According to optB88-vdW on rev-vdW-DF2 geometries, an ordered monolayer of the carboxylic acid C13H26O2 (R-COOH → RCOO* + ½ H2, R = dodecyl) on bare Mo(110) surface (3.58 molecules per nm², 1 per cell) (remark: not checked against measurements; a carboxylate has bent over, and binds through its carbon too) has a reaction energy per molecule (from the uncoated surface and the gas, negative if favourable) of -3.74 eV.

At the optB88-vdW on rev-vdW-DF2 geometries level, an ordered monolayer of the carboxylic acid C9H18O2 (R-COOH → RCOO* + H*, R = octyl, H* on a surface anion) on bare monoclinic WO3(001) substrate (3.69 molecules per nm², 2 per cell) (remark: not checked against measurements; protons moved, so the layer isn't quite the equation's product) shows a reaction energy per molecule (from the uncoated surface and the gas, negative if favourable) of -2.26 eV.

According to rev-vdW-DF2, an ordered monolayer of the carboxylic acid C3H6O2 (R-COOH → RCOO* + ½ H2, R = ethyl) on bare Ru(0001) (4.54 molecules per nm², 2 per cell) (remark: not checked against measurements) has a reaction energy per molecule (from the uncoated surface and the gas, negative if favourable) of -1.55 eV, a reaction energy per area (from the uncoated surface and the gas, negative if favourable) of -7.0 eV/nm² and a work function of the uncoated surface of 5.33 eV.

According to BEEF-vdW on rev-vdW-DF2 geometries, an ordered monolayer of the alcohol C8H18O (R-OH → RO* + H*, R = octyl, H* on a surface anion) on bare anatase TiO2(101) (2.58 molecules per nm², 1 per cell) (remark: not checked against measurements; protons moved, so the layer isn't quite the equation's product) has a reaction energy per molecule (from the uncoated surface and the gas, negative if favourable) of -1.21 eV.

At the BEEF-vdW on rev-vdW-DF2 geometries level, an ordered monolayer of the aminosilane C16H21NSi (O-H* + R-SiMe2(NMe2) → O-SiMe2R* + HNMe2, R = biphenyl-4-yl) on hydroxylated (0001) surface of α-quartz SiO2 (geminal silanols, 9.7 OH/nm²) (3.25 molecules per nm², 2 per cell) (remark: not checked against measurements) shows a reaction energy per molecule (from the uncoated surface and the gas, negative if favourable) of -0.10 eV.

According to rev-vdW-DF2, an ordered monolayer of the silanetriol C12H28O3Si (O-H* + R-Si(OH)3 → O-Si(OH)2R* + H2O, R = dodecyl) on 4H-SiC(0001), with one OH on each top Si atom (4.07 molecules per nm², 1 per cell) (remark: not checked against measurements; on the hexagonally stacked one of this polytype's two terraces; the silanes aren't cross-linked) has a reaction energy per molecule (from the uncoated surface and the gas, negative if favourable) of -1.33 eV and a reaction energy per area (from the uncoated surface and the gas, negative if favourable) of -5.4 eV/nm².

At the r²SCAN+rVV10 on rev-vdW-DF2 geometries level, an ordered monolayer of the phosphonic acid C6H7O3P (R-PO(OH)2 → RPO3H* + H*, R = phenyl, H* on a surface anion) on bare monoclinic HfO2(-111) substrate (2.29 molecules per nm², 1 per cell) (remark: not checked against measurements; protons moved, so the layer isn't quite the equation's product) shows a reaction energy per molecule (from the uncoated surface and the gas, negative if favourable) of -4.19 eV.

At the rev-vdW-DF2 level, an ordered monolayer of the amine C6H7N (R-NH2 → RNH2*, R = phenyl) on alpha-phase Al2O3 with a clean exposed (0001) plane (5.11 molecules per nm², 2 per cell) (remark: not checked against measurements) shows a reaction energy per molecule (from the uncoated surface and the gas, negative if favourable) of -1.42 eV and a reaction energy per area (from the uncoated surface and the gas, negative if favourable) of -7.3 eV/nm².

At the BEEF-vdW on rev-vdW-DF2 geometries level, an ordered monolayer of the phosphonic acid C4H11O3P (R-PO(OH)2 → RPO3H* + ½ H2, R = butyl) on bare W(110) surface (3.54 molecules per nm², 1 per cell) (remark: not checked against measurements) shows a reaction energy per molecule (from the uncoated surface and the gas, negative if favourable) of -2.44 eV and a work function of the uncoated surface of 5.05 eV.

At the rev-vdW-DF2 level, an ordered monolayer of the carboxylic acid C7H6O2 (R-COOH → RCOO* + ½ H2, R = phenyl) on bare Cu(111) surface (5.21 molecules per nm², 2 per cell) (remark: not checked against measurements) shows a reaction energy per molecule (from the uncoated surface and the gas, negative if favourable) of -0.85 eV, a reaction energy per area (from the uncoated surface and the gas, negative if favourable) of -4.4 eV/nm² and a work function of the uncoated surface of 5.08 eV.

According to r²SCAN+rVV10 on rev-vdW-DF2 geometries, an ordered monolayer of the alkyne C6H10 (R-C≡CH → RCC* + ½ H2, R = butyl) on adsorbate-free TiN(100) (4.48 molecules per nm², 2 per cell) (remark: not checked against measurements) has a reaction energy per molecule (from the uncoated surface and the gas, negative if favourable) of -0.76 eV and a work function of the uncoated surface of 2.79 eV.

According to BEEF-vdW on rev-vdW-DF2 geometries, an ordered monolayer of the alkene C10H20 (Si-H* + R-CH=CH2 → Si-CH2CH2R*, R = octyl) on dimerized Si(100)-(2×1) with each dimer atom's dangling bond saturated by one H (3.38 molecules per nm², 2 per cell) (remark: not checked against measurements) has a reaction energy per molecule (from the uncoated surface and the gas, negative if favourable) of -1.58 eV.

According to rev-vdW-DF2, an ordered monolayer of the phosphonic acid C6H2F5O3P (R-PO(OH)2 → RPO3H* + H*, R = pentafluorophenyl, H* on a surface anion) on bare Cu2O(111) (3.23 molecules per nm², 2 per cell) (remark: not checked against measurements; a non-stoichiometric surface may be more stable; includes a rearrangement of the surface) has a reaction energy per molecule (from the uncoated surface and the gas, negative if favourable) of -2.68 eV and a reaction energy per area (from the uncoated surface and the gas, negative if favourable) of -8.7 eV/nm².

At the BEEF-vdW on rev-vdW-DF2 geometries level, an ordered monolayer of the alcohol C8H18O (R-OH → RO* + ½ H2, R = octyl) on bare Co(0001) (3.81 molecules per nm², 1 per cell) (remark: not checked against measurements) shows a reaction energy per molecule (from the uncoated surface and the gas, negative if favourable) of -1.06 eV and a work function of the uncoated surface of 5.14 eV.

At the BEEF-vdW on rev-vdW-DF2 geometries level, an ordered monolayer of the carboxylic acid C9H18O2 (R-COOH → RCOO* + ½ H2, R = octyl) on bare Ag(111) surface (3.97 molecules per nm², 2 per cell) (remark: not checked against measurements) shows a reaction energy per molecule (from the uncoated surface and the gas, negative if favourable) of -0.56 eV and a work function of the uncoated surface of 4.67 eV.

At the optB88-vdW on rev-vdW-DF2 geometries level, an ordered monolayer of the phosphonic acid C6H7O3P (R-PO(OH)2 → RPO3H* + ½ H2, R = phenyl) on bare Ta(110) (3.72 molecules per nm², 2 per cell) (remark: not checked against measurements) shows a reaction energy per molecule (from the uncoated surface and the gas, negative if favourable) of -3.58 eV.

At the r²SCAN+rVV10 on rev-vdW-DF2 geometries level, an ordered monolayer of the thiol C8H18S (R-SH → RS* + ½ H2, R = octyl) on bare Rh(111) surface (4.6 molecules per nm², 2 per cell) (remark: not checked against measurements) shows a reaction energy per molecule (from the uncoated surface and the gas, negative if favourable) of -2.75 eV and a work function of the uncoated surface of 5.25 eV.

According to BEEF-vdW on rev-vdW-DF2 geometries, an ordered monolayer of the silanetriol C18H40O3Si (O-H* + R-Si(OH)3 → O-Si(OH)2R* + H2O, R = octadecyl) on β-Si3N4(0001) with 6.0 OH and 6.0 NH per nm² (4 molecules per nm², 2 per cell) (remark: not checked against measurements; the silanes aren't cross-linked) has a reaction energy per molecule (from the uncoated surface and the gas, negative if favourable) of -1.21 eV.